{"formula": "HfMoN2", "sg": "P-6m2", "case": "(11-20) facet, 9.1 Å film", "xc": "DFT (PBEsol)", "density of states N(E) averaged over approximately E_F ± 0.2 eV [states/eV per atom]": 0.556}
{"formula": "ε-Ag3Sn", "sg": "Pmmn", "case": "(100) facet, 4.8 Å film", "xc": "WC", "density of states N(E) averaged over approximately E_F ± 0.2 eV [states/eV per atom]": 0.514}